Computed values

solid Ga(C9H16NO2)3 (C9H16NO2 has SMILES CCOCCN=C(C)C=C(C)[O-]) (molecular solid, P21/c, 4 f.u. per primitive cell) was studied in rev-vdW-DF2, where its mean Ga–O bond distance equals 1.998 Å, its mean Ga–N bond distance equals 2.080 Å, its nearest H–H distance between neighbouring molecules equals 2.13 Å, its closest approach of oxygen and hydrogen atoms in different molecules equals 2.44 Å and its closest approach of carbon and hydrogen atoms in different molecules equals 2.73 Å.